First-principles data

CsLiTeCl6 (space group P312); GGA-PBEsol; ΔH_f: -1.29 eV per atom
MnNi5(10-10) slab (space group P-62m), 14.8 Å slab; HSE; net magnetic moment μ: 1.34 μB/atom
RhGeTe (space group Pbca), Bi_Te, site fraction 1/8; HSE (remark: doubtful: it includes the strain energy of another functional's geometry); substitutional energy: 1.21 eV
MgCd2HgS4 (space group Pm), neutral Mg-on-Cd antisite (site 1 of 2), 32-atom cell, from the pure elements; HSE (remark: doubtful: it includes the strain energy of another functional's geometry); energy of formation: -1.59 eV
Ge2SeTe (space group R3m), (11-20) surface, 4.1 Å film; HSE; calculated E_g^dir: 1.592 eV
Y2NiAs2(11-20) slab (space group P6_3/mmc), 8.1 Å slab; HSE; calculated band gap E_g: 0.57 eV
Cu2NiO3 (space group Pmmn), (100) surface, 3.9 Å film; r²SCAN (remark: not the ground state); γ_surf: 0.95 J/m2
CuInSn (space group P42/mmc), (101) surface, 3.6 Å film; HSE12; density of states within about 0.2 eV of the Fermi energy: 0.379 states/eV per atom